First-principles data

At the r²SCAN+rVV10 level, the Mössbauer hyperfine parameters of 193Ir in monoclinic IrAg₂NaCl₈ [P2/m] shows a quadrupole splitting (Ir) of 1.15 mm/s, a field gradient Vzz (Ir) of 7.47 ×10²¹ V/m² and a field gradient's asymmetry (Ir) of 0.10.

At the r2SCAN level, tetragonal AuPtRhHf [I4̄m2] shows a field gradient Vzz (Pt) of 15.3 ×10²¹ V/m², a field gradient's asymmetry (Pt) of 0.00, a field gradient Vzz (Au) of -20.9 ×10²¹ V/m², a field gradient's asymmetry (Au) of 0.00, a quadrupole coupling size (Au) of 276 MHz and a highest NQR line (Au) of 138 MHz.

At the r²SCAN+rVV10 shifted to the HSE06 gap level, NpSe2S [P21/m] shows an onset of direct absorption at 10 per μm of 2.14 eV.

According to r2SCAN, the Mössbauer hyperfine parameters of 197Au in tetragonal Au₂Pd₉Nb [P4/mmm] has a quadrupole splitting (Au) of 0.27 mm/s, a field gradient Vzz (Au) of 2.54 ×10²¹ V/m² and a field gradient's asymmetry (Au) of 0.00.

At the r2SCAN level, tetragonal CsAs₄F₁₃ [I4̄] shows a rms displacement along one axis at 298 K (Cs) of 0.192 Å, a rms displacement along one axis at 298 K (As) of 0.159 Å and a rms displacement along one axis at 298 K (F) of 0.202 Å.

At the r²SCAN+U level, tetragonal TaNiO₄ [I4₁md] shows a rms displacement along one axis at 298 K (Ni) of 0.059 Å, a rms displacement along one axis at 298 K (Ta) of 0.065 Å and a rms displacement along one axis at 298 K (O) of 0.075 Å.

According to HSE06+SOC, LiSrBi [Pnma] has a undoped Seebeck coefficient (300 K) of 280 μV/K, a undoped Seebeck coefficient (600 K) of 95 μV/K and a undoped Seebeck coefficient (900 K) of 49 μV/K.

According to r2SCAN, tetragonal IrRbCs₂O₄ [I4̄m2] has a field gradient Vzz (Ir) of 26.8 ×10²¹ V/m² and a field gradient's asymmetry (Ir) of 0.00.

At the r²SCAN+rVV10 with HSE06 band edges level, the Ag₂SO₄(001) [Fddd]/PbS(100) [Fm3̄m] heterojunction (remark: this method missed its lab check) shows a conduction offset (film less substrate) of 1.37 eV.

At the r2SCAN level, tetragonal InPtZr₂ [P4/mmm] shows a field gradient Vzz (Pt) of -17.4 ×10²¹ V/m² and a field gradient's asymmetry (Pt) of 0.00.

According to r2SCAN, amorphous Co68Zr17B15 (remark: a learned potential made the glass; the density missed its lab check) has a mean coordination by solid-angle shells of 11.993 and a mean bond length by solid-angle shells of 2.55 Å.

At the GW (G₀W₀@HSE06) level, AgCuHgGeSe4 [I-4] shows a theoretical band gap of 0.58 eV.

At the r²SCAN+SOC level, rhombohedral In₄MnCuS₈ [R3m] shows a magnetic anisotropy constant of 0.0027 MJ/m³ and a magnetic anisotropy energy of 0.0050 meV per magnetic atom.

According to r²SCAN+rVV10, monoclinic UCe₂Na₂S₆ [C2/m] has a net moment of 0.36 μB per atom.

At the r²SCAN+SOC level, orthorhombic Ru₃Fe [Pmm2] shows an orbital moments (spins along b, Fe) of 0.068 μB.

At the r2SCAN level, tetragonal Cu₂VHfGe₄ [P4mm] shows a mean spins with what they induce (V) of 0.07 μB.

At the r²SCAN+rVV10 with HSE06 band edges level, Mn on In's site in In3AlSb4 [P-43m] (in the growth that favours it most) (remark: further charges may be stable) shows a formation energy with Fermi level in mid gap of 0.74 eV.

At the r²SCAN+U level, MnRhSbO6 [C2/c] shows a field gradient Vzz (Sb) of 5.72 ×10²¹ V/m², a field gradient's asymmetry (Sb) of 0.41, a quadrupole coupling size (Sb) of 75.2 MHz and a highest NQR line (Sb) of 21.9 MHz.

At the r²SCAN+SOC level, orthorhombic Rh₂Ni [Immm] shows an orbital moments (spins along c, Rh) of 0.015 μB and an orbital moments (spins along b, Rh) of 0.026 μB.

According to r²SCAN+rVV10, the Ta₂Te₃(201̄) [C2/m]/Sb₂TeSe₂(0001) [R3m] interface has an interface dipole of 0.27 eV.

At the r²SCAN+SOC level, orthorhombic Zn₂CoY [Cmcm] shows a magnetic anisotropy constant of 0.0048 MJ/m³ and a magnetic anisotropy energy of 0.0021 meV per magnetic atom.

According to r2SCAN, tetragonal Al₉Fe₂Y [I4₁/amd] has a mean Bader charge (Fe) of -4.52 e and a mean Bader charge (Al) of 0.83 e.

According to r2SCAN, the Mössbauer hyperfine parameters of 193Ir in orthorhombic ZnPdIr₂Mg₂Y₃ [Amm2] has a quadrupole splitting (Ir) of 2.90 mm/s, a field gradient Vzz (Ir) of 18.0 ×10²¹ V/m² and a field gradient's asymmetry (Ir) of 0.54.

At the HSE06 level, In vacancy in InAlSb2 [P-4m2] shows a transition level above valence band (+3/+1) of 0.19 eV and a transition level below conduction band (+3/+1) of 1.07 eV.